Li2TaNbO6 (R3) by r²SCAN -> enthalpy of formation -2.83 eV/atom
Hg2MoO4 (P2/c) by r2SCAN+rVV10 -> electron density-of-states effective mass 0.76 m_e, electron effective mass in the lightest direction 0.51 m_e, effective electron mass mn* in the direction of largest mass 1.31 m_e, CB to CB+1 separation ΔE at the CBM k-point 0.96 eV, valence-band DOS effective mass 1.16 m_e, hole effective mass in the lightest direction 0.65 m_e
Li2MgCl4 (Pc) by GGA-PBEsol -> net magnetic moment μ 0.00 μB per atom
LiBaSb (P6_3/mmc) by r²SCAN -> ion-clamped dielectric constant 8.48, lowest zone-center optical phonon frequency 64 cm⁻¹, highest Γ-point phonon frequency including LO–TO splitting 341 cm⁻¹, average frequency ω_avg of the polar lattice vibrations 83 cm⁻¹
Ta2Ni3Se8 (Pbam) by HSE06 -> calculated direct band gap 1.08 eV
SbOCl (P2_1/m) by HSE06+D3 -> enthalpy of formation -1.18 eV/atom; vs experiment: SbOCl (P21/c): formation enthalpy = -374 kJ/mol (single crystal, 298 K)
MgTi3N4 (R-3m) by r²SCAN -> volume 9.6 Å^3/atom
Rb3AuBi4 (P-4m2) by GGA-PBE -> mass per unit volume 6.48 g/cm³, energy above the convex hull of competing phases 84 meV/atom, energy of cohesion 2.18 eV/atom, DOS(EF) 0.36 per eV per atom